According to DFT-PBE, CoMnF6 (R-3, no. 148) has a net spin moment of 0.00 μ_B/atom.

At the r2SCAN+rVV10 level, LuSBr (Pmmn, no. 59) shows a net spin moment of 0.00 μ_B/atom.

According to DFT-PBE, alpha-NaHg has a net spin moment of 0.00 μ_B/atom.

At the DFT-r2SCAN level, Zr3Nb2Ge3B (P63/mcm, no. 193) shows a net spin moment of 0.00 μ_B/atom.

According to DFT-r2SCAN, Sc3Zr3N2S4 (R3m, no. 160) has a net spin moment of 0.00 μ_B/atom.

According to DFT-r2SCAN, LiThRhPb (F-43m, no. 216) has a net spin moment of 0.00 μ_B/atom.

According to optB86b-vdW, NaHF2 (P63/mmc, no. 194) has a net spin moment of 0.00 μ_B/atom.

At the r2SCANh level, garnet-type Ca3Lu2Ge3O12 shows a net spin moment of 0.00 μ_B/atom.

According to r2SCAN+U, CaFe3O6 (R3, no. 146) has a net spin moment of 0.40 μ_B/atom.

According to r2SCAN+rVV10, LiTlSnF6 (P312, no. 149) has a net spin moment of 0.00 μ_B/atom.

According to DFT-r2SCAN, Li2AuF5 (I4/mcm, no. 140) has a net spin moment of 0.00 μ_B/atom.

According to DFT-PBE, alpha-CdSO4 (Pmn21) has a net spin moment of 0.00 μ_B/atom.

At the r2SCAN+U level, FeHfO3 (Pnma, no. 62) shows a net spin moment of 0.00 μ_B/atom.

According to DFT-r2SCAN, LaGa2Si2 (R-3m, no. 166) has a net spin moment of 0.00 μ_B/atom.

At the DFT-r2SCAN level, Ca2FePt7P3 (I-4m2, no. 119) shows a net spin moment of 0.00 μ_B/atom.

At the DFT-r2SCAN level, Ca2VO4Cl (Pbcm, no. 57) shows a net spin moment of 0.00 μ_B/atom.